Calculated properties

MoVSe₂Te₂ (P3m1), Ga_Mo, sublattice concentration 1/4
functional: r2SCAN+rVV10
remark: doubtful
substitution energy E_sub: 2.59 eV

Sc₂HfRu₃ (P4/mmm), neutral Hᵢ, supercell size: 24 atoms
functional: DFT-r2SCAN
max. displacement of host atoms: 0.116 Å

caesium hexachloroplumbate(IV) (Cs₂PbCl₆) (P-3m1), (10-10) surface, 6.3-Å-thick slab
functional: DFT (LDA)
remark: doubtful: it includes the strain energy of another functional's geometry
surface energy σ: 0.17 J/m^2

cubic zirconium pyrovanadate (Pa-3), H_O (next to 1 V), sublattice concentration 1/28
functional: DFT-HSE06
substitution energy E_sub: 3.67 eV